| Formula | Symmetry | Case | Functional | Remark | Result |
|---|---|---|---|---|---|
| non-crystalline In–Ga–Zn oxide with [In]:[Ga]:[Zn] = 1:3:2 | - | Ga atom (neighbours O at 1.82, 1.85 and 1.85 Å; H at 1.67 Å; nearest metal Ga at 2.98 Å; 1.67 Å from the defect) at an O vacancy holding one H (charge +1; as H on metal; the missing O was bonded to 3 Ga; nearest metals Ga at 1.8 Å, Ga at 1.8 Å, Ga at 3.3 Å, Ga at 3.4 Å and Ga at 3.4 Å) | HSE06 on r2SCAN geometries | such values missed their lab check; a learned potential made the glass | C_Q(⁷¹Ga) -14.3 MHz; asymmetry parameter of the nuclear quadrupole interaction 0.65 |
| Cu | #225 | ordered alloy with Ga substituting for 1 of 16 Cu atoms, charge-neutral Cu15Ga supercell (Im-3m) under uniaxial tensile stress along [110] | r2SCAN | - | [001] lateral strain at a longitudinal tensile strain of 1% -0.8 %; [001] lateral strain at a longitudinal tensile strain of 2.5% -2.2 %; [001] lateral strain at a longitudinal tensile strain of 5% -4.6 %; [001] lateral strain at a longitudinal tensile strain of 6.2% -5.9 %; [001] lateral strain at a longitudinal tensile strain of 6.9% -6.7 %; [001] lateral strain at a longitudinal tensile strain of 7.5% -7.3 % |
| Ge(001)-(2×1):Cl surface, apart from the reacting sites | - | reaction SiH3Cl(g) → SiH2Cl* + H* (dissociative adsorption) at the two atoms of one dimer (bare Ge and bare Ge), lateral cell area of 2.56 nm² | r2SCAN+rVV10 | not checked against measurements | pre-reaction adsorption energy, negative when bound -0.62 eV; E(product) − E(separated reactants) -1.79 eV |
| α-TeO2 | #92 | Ag(Te) | HSE06 | - | zero-phonon transition energy for electron capture by the q = -2 defect 2.28 eV; E_rel (e⁻ capture at q = -2) 1.15 eV; average phonon energy for electron capture in charge state -2 54 meV; classical barrier for nonradiative electron capture in the -2 charge state 0.28 eV; peak emission energy E_em for electron capture at charge -2 (if radiative) 1.13 eV; luminescence band width at 300 K for capture of an electron by the defect with charge -2 0.66 eV |
| reaction Al(CH3)ClI* → Al(CH3)Cl* + I* on Al-terminated D023-ZrAl3(110) | - | - | RPBE//rev-vdW-DF2 | no saddle, as the path falls straight to the products; the top lies below the separated reactants or products | peak energy of the proposed reaction pathway with respect to the adsorbed reactant -0.08 eV; maximum energy along the proposed reaction path, relative to the gas-phase reactant -1.20 eV |
| F-terminated bixbyite Y2O3(111) (fluorinated, 3.1 bridging F nm⁻²) with an additional 3.1 HF nm⁻² adsorbed | - | A = 1.94 nm² per surface cell | r2SCAN+rVV10 | a rebuilt layer, which a real surface needn't reach; from a provisional projection | average ICOHP of the F-Y bonds for added F coordinated to 3 Y -2.29 eV; ICOBI-derived mean bond order of F–Y bonds formed by added F having 3 Y in the first coordination shell 0.24 |
| bond-breaking step (CH3)3CNH2* → CH3C(CH2)(CH3)NH2* + hydrogen adatom on ruthenium (0001) with a preadsorbed PF3 density of 2.9 nm⁻² | - | lateral cell area: 1.02 nm² | r2SCAN+rVV10//rev-vdW-DF2 | the same calculation in rev-vdW-DF2 missed its lab check on clean surfaces' barriers; any barrier to entering the layer is left out | E_TS relative to the gas-phase reactant -1.15 eV |
| bare rutile TiO2(110) | - | ordered monolayer of the thiol C11H24OS (R-SH → RS* + H*, R = 11-hydroxyundecyl, H* on a surface anion), 5.23 molecules per nm², 2 per cell | rev-vdW-DF2 | this kind of calculation missed its lab check; sensitive to the slab's thickness; such tilts were far too large; not every molecule is bonded to the surface; protons moved, so the layer isn't quite the equation's product | mean tilt angle θ of the tails relative to the surface normal 28 deg |
| V_Si plus added H close to the interface between Si3N4 and Si(001) | - | 3.8 Å deep in Si, measured from interface 1 | r2SCAN | one site in one model; the passivant doesn't stay bonded at the defect; this method missed its lab check | Si–H interatomic distance, q = +1 1.486 angstrom; harmonic-approximation Si-H stretch wavenumber ν̃ at q = +1 2122 1/cm; anharmonic ν(Si-H), q = +1 2021 1/cm; harmonic Si–D stretching frequency, charge state +1 1527 1/cm; anharmonic stretch wavenumber of the Si-D bond, charge +1 1474 1/cm |
| clean TiN(100) surface | - | ordered monolayer of the sulfonic acid C4H10O3S (R-SO3H → RSO3* + ½ H2, R = butyl), molecules packed at 3.74 per nm², 1 to a cell | optB88-vdW on rev-vdW-DF2 geometries | not checked against measurements | reaction energy per molecule relative to the uncoated surface and gas-phase molecules (negative = favorable) -3.17 eV |
| orthorhombic (Pca2_1) Hf0.5Zr0.5O2(111) ferroelectric capacitor with Ru(0001) electrodes at zero bias | - | 6 cation planes thick, ordered alloy, hcp Ru strained to fit the film, abrupt single-domain model, polarization counted from cubic fluorite, with Al in place of the metal of the electrode's first plane at its top interface, at the bottom electrode | PBEsol on r2SCAN+rVV10 geometries | the same calculation in r2SCAN+rVV10 missed its lab check; includes any change in the interface's bonding | Φ_n(P away from electrode) − Φ_n(P toward electrode) -0.27 eV |
| O vacancy with added N near the amorphous HfO2/amorphous InGaZn4O7 interface | - | within non-crystalline InGaZn4O7, 0.9 Å from interface no. 2 | HSE06 | one site in one model; a metastable level; the glass itself may hold the carrier; the defect moves or rebonds away from this site; includes a wider rearrangement of the stack; this method missed its lab check | ε(+3/+2) − E_VBM, a-InGaZn4O7 2.08 eV |
| tetragonal (P4mm) PbZr0.5Ti0.5O3(001) sandwiched between short-circuited Pd(001) electrodes | - | 17 cation planes thick, ending in PbO, ordered alloy, fcc Pd strained to fit the film, single domain, planes counted from the interface that the polarization points away from | r2SCAN+rVV10 | not checked against measurements; an interface reacted | out-of-plane polar cation–anion displacement in cation layer 13 0.50 angstrom; out-of-plane polar cation–anion displacement in cation layer 14 0.37 angstrom; out-of-plane polar cation–anion displacement in cation layer 15 0.50 angstrom; out-of-plane polar cation–anion displacement in cation layer 16 0.37 angstrom; out-of-plane polar cation–anion displacement in cation layer 17 0.55 angstrom |
| diffusion of the pair of substitutional Al and a vacancy on Hf sites along the (100) twin boundary in monoclinic HfO2 | - | net charge -5 e | DD-PBE0 | the same calculation in r2SCAN missed its lab check; no finite-size charge correction | diffusion barrier along [010] 3.55 eV; diffusion barrier along [001] 3.14 eV; migration barrier along the easiest direction, referenced to bulk -0.12 eV |
| one additional Cl atom incorporated in an amorphous Ti37Al27C36 matrix | - | mean of the values at each cell's most stable position | r2SCAN | a most stable site has a host atom moved to another place, and a lower one may have been missed; a learned potential made the glass | first-shell coordination number of Cl 4.7 |
| α-SiO2(0001) (quartz) with 9.7 geminal Si–OH groups per nm² | - | Cl atom (bonded to Ga; one of 3 alike) of intact adsorbed GaCl3, 0.70 nm⁻² coverage | HSE06 ΔSCF on r2SCAN+rVV10 geometries | its lab check passed, but had no case like this | Cl 2p3/2 core ionization energy (relative to the vacuum level of the surface with no adsorbate, calibrated using one experimental peak) 204.72 eV |